- NbWMo (Cmcm), (001) surface, 4.6 Å film: PBE surface formation energy 2.71 J/m^2
- MoCoSi (F-43m), point defect Ru$_{Co}$, doped with 25% ruthenium: r²SCAN (remark: doubtful) density of electronic states g(E) within roughly 0.4 eV on either side of the Fermi level 0.687 states/eV per atom, spin polarization near E$_{F}$ 43.11 %